DFT results

When W5Co intermetallic in Cmmm (under uniaxial strain of -2.25% in the [100] direction) is calculated with GGA-PBEsol, the distance from Co to its farthest first-shell neighbor is 2.674 Å and the mean lateral strain ε_lat is 0.750 %. We ran GGA-PBEsol on Co2Pt intermetallic in Cmcm (under uniaxial strain of -2.4% in the [100] direction) and found that its distance from Co to its farthest first-shell neighbor is 2.666 Å and its mean lateral strain ε_lat is 0.882 %. When Hf4Ru3Co intermetallic in Pmmm is calculated with GGA-PBEsol, the distance from Co to its farthest first-shell neighbor is 2.758 Å. When Ti3Co5 intermetallic in Cmmm (under uniaxial strain of +1% in the [001] direction) is calculated with GGA-PBEsol, the distance from Co to its farthest first-shell neighbor is 2.770 Å and the mean lateral strain ε_lat is -0.335 %. We ran GGA-PBEsol on RuCoNiCu2Al5 in Amm2 (-2.4% uniaxial strain along [001]) and found that its distance from Co to its farthest first-shell neighbor is 3.019 Å and its mean lateral strain ε_lat is 0.700 %. When the hafnium cobalt germanide HfCoGe in Pnma is calculated with r²SCAN, the distance from Co to its farthest first-shell neighbor is 2.467 Å. When Y2CoMnCSi2 in Cm (under uniaxial strain of -2% in the [001] direction) is calculated with r²SCAN, the distance from Co to its farthest first-shell neighbor is 1.826 Å and the mean lateral strain ε_lat is 0.508 %. When CoPdNi3 intermetallic in Imm2 is calculated with GGA-PBEsol, the distance from Co to its farthest first-shell neighbor is 2.761 Å. When Co5Ni intermetallic in Cmmm is calculated with r²SCAN, the distance from Co to its farthest first-shell neighbor is 2.483 Å. When FeCo3Pt intermetallic in P21/m (-0.75% (001) biaxial strain) is calculated with GGA-PBEsol, the distance from Co to its farthest first-shell neighbor is 2.733 Å and the out-of-plane strain normal to (001) is 0.786 %. When Co3Ag4Cu in P2/m (+0.5% biaxial strain in the (001) plane) is calculated with GGA-PBEsol, the distance from Co to its farthest first-shell neighbor is 2.820 Å and the out-of-plane strain normal to (001) is -0.396 %. We ran GGA-PBEsol on IrCo5Ni intermetallic in Cmmm and found that its distance from Co to its farthest first-shell neighbor is 2.540 Å. We ran r²SCAN on Ru6Cu2IrCo6 intermetallic in Cm (under uniaxial strain of +0.8% in the [001] direction) (remark: not the ground state) and found that its distance from Co to its farthest first-shell neighbor is 2.643 Å and its mean lateral strain ε_lat is -0.177 %. When the manganese cobalt silicide Mn2CoSi3 in Cmmm (under uniaxial strain of +1.5% in the [100] direction) is calculated with r²SCAN, the distance from Co to its farthest first-shell neighbor is 2.504 Å and the mean lateral strain ε_lat is -0.357 %. When MoCoNi2Si5 in Imm2 (-1% biaxial strain in the (100) plane) is calculated with r²SCAN, the distance from Co to its farthest first-shell neighbor is 2.383 Å and the out-of-plane strain normal to (100) is 0.794 %. We ran GGA-PBEsol on RuCoNi2 intermetallic in Imm2 and found that its distance from Co to its farthest first-shell neighbor is 2.545 Å. We ran GGA-PBEsol on RuCo2Ni intermetallic in Cm (+1.5% (010) biaxial strain) and found that its distance from Co to its farthest first-shell neighbor is 2.579 Å and its out-of-plane strain normal to (010) is -0.871 %. We ran r²SCAN on W2Co3PtNi2 in Pmm2 and found that its distance from Co to its farthest first-shell neighbor is 2.794 Å. When TaMoIr2Co4 in Cmmm (-1.5% uniaxial strain along [001]) is calculated with GGA-PBEsol, the distance from Co to its farthest first-shell neighbor is 2.651 Å and the mean lateral strain ε_lat is 0.516 %.